First-principles data

r2SCAN+rVV10 predicts that Bi2Cd3OF10 (R-3m) has a formation energy per atom of -2.4 eV/atom.
r2SCAN+rVV10 predicts that ordered CaSn0.5Ge0.5Te2 (R3m) has a formation energy per atom of -1.0 eV/atom.
DFT (r2SCAN) predicts that chalcopyrite BeSnAs2 (I-42d) has a formation energy per atom of -0.3 eV/atom.
DFT (LDA) gives Sc2ZrWRu4 (R-3m) a formation energy per atom of -0.5 eV/atom.
DFT (r2SCAN) gives LiCu6O8 (Fm-3m) a formation energy per atom of -0.8 eV/atom.
DFT (r2SCAN) gives Ti3Au4N2 (P-3m1) a formation energy per atom of -1.0 eV/atom.
hybrid DFT (HSE06) predicts that SrGe3SiO9 (P3) has a formation energy per atom of -2.2 eV/atom.
DFT (r2SCAN) gives YCu6O8Cl (Fm-3m) a formation energy per atom of -1.3 eV/atom.